Q: What does RPBE ΔSCF on r2SCAN+rVV10 geometries give for a C atom (in C4H12NSi; bonded to 3 H and Si; C-Si 1.90 Å) of reacted SiMe3(NMe2) (split into C4H12NSi (on Mo) and CH3 (on Mo)) on Mo(110) (clean surface) (coverage 0.89 per nm²) (remark: its lab check passed, but had no case like this; other products may be lower)?
A: The BE(C 1s) relative to the Fermi edge with single-line experimental calibration is 284.22 eV.

Q: What does ωB97M-V//r2SCAN+rVV10 give for the reaction O-[C6H15Si]* + Hf(NMe2)4 → O-Hf(NMe2)3* + [C6H15Si]NMe2 (Hf(NMe2)4 = tetrakis(dimethylamido)hafnium) at a full inhibitor layer of butyl(dimethylamino)dimethylsilane (bound by SiMe2(nBu)(NMe2) + H* → SiC6H15* + C2H7N; 2.1 per nm²) on amorphous SiO<sub>2</sub> surface with an OH density of 4.1 nm⁻² (1.45 nm² cell) (remark: not checked against measurements; from a constrained structure, not a true saddle; one patch of a glass that a learned potential made; the slab has a lower form; the true top may be higher)?
A: The apparent barrier (transition state vs. separated reactants) is 0.68 eV and the activation energy E<sub>a</sub> referenced to the adsorbed state is 1.60 eV.

Task: estimate the RPBE//r2SCAN+rVV10 result for the reaction O-H* + O-GaMe2* → (O)2GaMe* + CH4 (later ligand exchange; following O-H* + GaMe3 → O-GaMe2* + CH4; the grafted Ga is bonded to one O and one OH of the surface) on hydroxylated wurtzite ZnO(0001) with 5.6×10¹⁴ cm⁻² bridging OH groups (1.08 nm² cell) (remark: r2SCAN+rVV10 missed its lab check on barriers; may be largely strain; the polar slab has an unscreened field).
Answer: activation barrier relative to an intermediate 1.24 eV and reverse barrier from an intermediate 0.90 eV

Q: What does rev-vdW-DF2 give for RuCp(CO) adsorbed on Ru(10-11)?
A: The shortest bond from adsorbate Ru to surface Ru is 2.58 Å, the nearest-neighbour C_ads–Ru_surf distance is 2.17 Å, the nearest-neighbour O_ads–Ru_surf distance is 2.17 Å, the r<sub>max</sub>(Ru–C), adsorbate-internal bonds is 2.27 Å, the longest C-C bond length in the adsorbate is 1.44 Å and the length of the C–O bond in the adsorbed state is 1.26 Å.

Q: What does rev-vdW-DF2 give for the reaction Al(dmap)Cl2* → Al(dmap)Cl* + Cl* on Al-terminated θ-CuAl2(001) (dmap: 1-dimethylamino-2-propoxide) (remark: this method missed its lab check)?
A: The activation energy (E<sub>a</sub>) relative to the adsorbed reactant state is 0.35 eV and the transition-state level on the energy profile, with the gas-phase reactant as zero is -1.50 eV.

Q: What does HSE06 on r2SCAN geometries give for an In atom (bonded to 5 O; 2.14 Å from the defect) at an O vacancy (charge +2; the missing O was bonded to 4 In; nearest metals In at 2.1 Å, In at 2.2 Å, In at 2.3 Å, In at 2.7 Å and In at 3.5 Å) in In<sub>2</sub>O<sub>3</sub> in the amorphous phase (remark: such values missed their lab check, which had only other elements; a learned potential made the glass; the structure isn't a minimum in HSE06; includes a lasting rearrangement of the glass)?
A: The indium-115 quadrupolar coupling C_Q is -187 MHz.

Task: estimate the scalar-relativistic CCSD(T) result for the argon–tellurium neutral-atom pair in isolation (lowest electronic state found, head-on collision, by centre-of-mass energy) (remark: not checked against measurements).
Answer: r<sub>min</sub>(E = 1 eV) 2.596 Å, r<sub>min</sub>(E = 3 eV) 2.086 Å, r<sub>min</sub>(E = 10 eV) 1.741 Å, r<sub>min</sub>(E = 30 eV) 1.457 Å, r<sub>min</sub>(E = 100 eV) 1.144 Å and r<sub>min</sub>(E = 300 eV) 0.854 Å

Q: What does PBEsol ΔSCF on r2SCAN+rVV10 geometries give for a Si atom (in Cl2Si; bonded to 2 Cl, and to Co and Si of the surface) of reacted SiHCl3 (split into Cl2Si (on Co and Si), H (on Si) and Cl (on Co and Si)) on adsorbate-free CoSi<sub>2</sub>(111) cut to expose an intact Si-Co-Si sandwich layer (coverage 0.91 per nm²) (remark: its lab check passed, but had no case like this; other products may be lower)?
A: The BE(Si 2p3/2) relative to the Fermi edge with single-line experimental calibration is 101.24 eV and the binding energy offset of the silicon 2p3/2 photoemission peak from the substrate's own peak is 1.66 eV.

Task: estimate the ωB97M-V//ωB97X-D3(BJ) result for the gas-phase dissociation BClI⁻ → BI + Cl⁻ (remark: not checked against measurements).
Answer: dissociation energy D_0 1.85 eV

Q: What does r2SCAN ΔSCF on r2SCAN+rVV10 geometries give for a surface Zr atom (bonded to 6 O; 1.4 Å below the adsorbate-free surface's top heavy atom) beside the adsorbed product of the step O-H* + O-Hf(C5H5)(NMe2)2* → (O)2Hf(C5H5)(NMe2)* + HNMe2 (earlier: HfCp(NMe2)3 binds at O-H and loses NMe2 as HNMe2) on hydroxylated (-111) surface of monoclinic ZrO<sub>2</sub> with 4.5 bridging OH groups per nm² (coverage 0.75 per nm²) (remark: its lab check passed, but had no case like this; the product may have lower forms; less sure for a transition metal in a compound)?
A: The binding energy offset of the zirconium 3d5/2 photoemission peak from the substrate's own peak is 0.30 eV, the initial-state component of the Zr 3d5/2 binding energy shift with respect to the substrate line is 0.23 eV and the ΔBE_final(Zr 3d5/2) vs. substrate peak is 0.07 eV.

Task: estimate the r2SCAN + spin-orbit coupling result for YPd<sub>2</sub>Ge (Pnma) (r2SCAN structure, axes c < b < a).
Answer: ballistic conductance per unit area across the (111) plane 0.219 ×10¹⁵ S/m²

Q: What does transition-state theory with Eckart tunneling on PW6B95-D3(BJ)//ωB97X-D3(BJ) give for the gas-phase protolysis MoO2Br2 + CH3CH(CH3)OH → MoO2(CH3CH(CH3)O)Br + HBr (remark: the same calculation in ωB97M-V missed its lab check on rates)?
A: The log10 of the high-pressure-limit rate constant (cm³ molecule⁻¹ s⁻¹) at 100 °C is -19.6, the log10 of the high-pressure-limit rate constant (cm³ molecule⁻¹ s⁻¹) at 200 °C is -18.7, the log10 of the high-pressure-limit rate constant (cm³ molecule⁻¹ s⁻¹) at 300 °C is -18.2 and the log10 of the high-pressure-limit rate constant (cm³ molecule⁻¹ s⁻¹) at 400 °C is -17.8.

Task: estimate the ωB97M-V/SMD//B3LYP-D4 result for the silicon nitride cluster model SiF<sub>3</sub>-NHSiH<sub>3</sub> in the second intermediate state of its H<sub>2</sub>SO<sub>4</sub>-facilitated Si–N hydrolysis in water (3 further explicit waters, etchant at 1 mol/L, its parts already together, associative path; at this point: adduct).
Answer: Wiberg bond index of the Si–N bond to the leaving group 0.57, central Si atomic charge (IAO) 2.03 e, IAO charge on the leaving N -0.98 e and Si-O Wiberg bond order (new bond) 0.48

Task: estimate the RPBE ΔSCF on r2SCAN+rVV10 geometries result for an O atom (bonded to H and C, and to Ir of the surface; donating an H bond to O) of intact adsorbed iPrOH on p(2×2)-O/Ir(111) (0.25 ML, fcc hollow) (coverage 0.98 per nm²) (remark: not checked against measurements).
Answer: core-level O 1s binding-energy shift (relative to O bonded to H and C in gaseous iPrOH, after adding the adsorbate-free surface's work function) -0.26 eV

Task: estimate the PBEsol at r2SCAN's lattice result for a complex of S at the C position and an interstitial H atom in 4H-SiC (P6<sub>3</sub>mc) (4H polytype, charge +1, Cs symmetry, local vibrational mode: the 2nd highest of 3).
Answer: harmonic frequency ω 1385 cm⁻¹

Q: What does HSE06-D3(BJ) on r2SCAN+rVV10 geometries give for 1L-WS<sub>2</sub> on polar 1L-CuInP<sub>2</sub>S<sub>6</sub> (2×2 on 1×1 cells, the polar layer strained to fit, the polar layer's dipole towards WS2, which lies on its side with the Cu) (remark: not checked against measurements)?
A: The ΔV (vacuum above minus vacuum below) is 0.524 V.

Task: estimate the r2SCAN+rVV10 result for Ga-doped layered hexagonal Al<sub>0.75</sub>Sc<sub>0.25</sub>N (16.7% of cation sites, layers held flat) (stress-free, one quasi-random Al28Sc12Ga8N48 cell).
Answer: V per cation 21.60 Å3 and c/a ratio 1.270

Task: estimate the HSE06 ΔSCF on r2SCAN+rVV10 geometries result for an I atom (bonded to Si; accepting an H bond from N) of intact adsorbed SiH2I2 on β-Si3N4(0001) with 6.0 NH2 and 6.0 NH per nm² (coverage 0.67 per nm²) (remark: not checked against measurements).
Answer: I 3d5/2 binding energy shift relative to I bonded to Si in gas-phase SiH<sub>2</sub>I<sub>2</sub> -4.08 eV

Task: estimate the optB86b-vdW on r2SCAN geometries result for Cu solute in TiAl<sub>3</sub> (I4/mmm) (rich limits set by the pure elements or spontaneous vacancies, ignoring other compounds) (remark: the same calculation in r2SCAN missed its lab check; this route is in doubt).
Answer: equilibrium E<sub>a</sub> for Al-vacancy-assisted diffusion from the ground-state site, Ti-rich 2.91 eV and activation energy for Al-vacancy-mediated diffusion at equilibrium under Al-rich conditions, referenced to the most stable site 3.80 eV

Task: estimate the r2SCAN ΔSCF on r2SCAN+rVV10 geometries result for an N atom (bonded to 2 C and Si, and to Ru of the surface) of intact adsorbed SiMe3(NMe2) on bare RuAl(110) (coverage 1.00 per nm²) (remark: its lab check passed, but had no case like this).
Answer: BE(N 1s) relative to the Fermi edge with single-line experimental calibration 399.31 eV

Q: What does DFT (r2SCAN) give for an O atom (bonded to 3 In and 1 Zn; 3.78 Å from the defect) at an O vacancy holding one H (charge +1; as H on metal; the missing O was bonded to 1 In and 3 Zn; nearest metals Zn at 1.9 Å, In at 1.9 Å, Zn at 2.1 Å, Zn at 2.6 Å and Zn at 3.3 Å) in amorphous In-Zn oxide (In:Zn = 1:1) (remark: not checked against measurements; a learned potential made the glass; without the cell's charged background, about 0.2 eV higher per unit of positive charge; with the core hole its sign may differ)?
A: The ΔE<sub>B</sub>(O 1s, initial state) with respect to the pristine-film O average is -0.48 eV and the O 1s binding energy shift in the initial-state approximation, relative to the same atom without the defect is 0.01 eV.

Task: estimate the r2SCAN on r2SCAN+rVV10 geometries result for a surface Co atom (bonded to 9 Co, and to Cl of the adsorbate; 0.1 Å above the adsorbate-free surface's top heavy atom; one of 5 alike) beside the adsorbed product of the step MoO2Cl* → MoO2* + Cl* (earlier: MoO2Cl2 dissociates at its bond to Cl) on bare Co(0001) (coverage 1.19 per nm²) (remark: the product may have lower forms).
Answer: ground-state partial charge on Co from Bader analysis 0.16 e, Co Bader charge (core-hole state, incl. hole charge) 0.02 e, local spin moment m<sub>s</sub>(Co) in the ground state 1.89 μ_B, Co local magnetic moment (spin part, with core hole) 0.54 μ_B and initial-state Co 2p3/2 CLS range over like atoms (max − min) 0.06 eV

Q: What does DD-PBE0 on HSE06 geometries give for Sb at the Al position in α-Al<sub>2</sub>O<sub>3</sub> (R-3c) (charge +1, spin 1/2, about C3 symmetry, nucleus: O with 3 Al at 1.85 to 1.97 Å and 1 Sb at 2.04 Å, 2.04 Å from the atom with the most spin, mean of 3 alike) (remark: this charge is never the stable one)?
A: The isotropic ¹⁷O hyperfine constant A<sub>iso</sub> is -126 MHz, the anisotropic ¹⁷O hyperfine coupling constant b (A∥ = a + 2b) is -27.9 MHz, the ¹⁷O quadrupole coupling constant is 2.72 MHz and the net spin within the atom's Voronoi cell is 0.159 electrons.

Q: What does transition-state theory on PBE0-D3(BJ) on r2SCAN+rVV10 geometries give for one Kr atom in Si<sub>40</sub>O<sub>40</sub>N<sub>18</sub>C<sub>10</sub>H<sub>14</sub> model of amorphous SiOCN with 11 at.% hydrogen (remark: not checked against measurements; the glass is a bond-switching model; uncertain by an order of magnitude or more; a real film may be far more permeable)?
A: The log₁₀[P/(mol m⁻¹ s⁻¹ Pa⁻¹)] for the dilute gas at 200 °C, 5-cell median is -29.6 and the log₁₀[P/(mol m⁻¹ s⁻¹ Pa⁻¹)] for the dilute gas at 400 °C, 5-cell median is -25.1.